HSE06 on r2SCAN geometries predicts that a Zn atom (bonded to 4 O; 2.89 Å from the defect) at an O vacancy (charge 0; the missing O was bonded to 2 In and 1 Zn; nearest metals In at 1.8 Å, In at 1.8 Å, Zn at 2.9 Å, Zn at 3.4 Å and Ga at 3.6 Å) in a-InGaZnO4 (remark: such values missed their lab check; a learned potential made the glass) has a ⁶⁷Zn quadrupolar coupling constant C_Q of -19.2 MHz.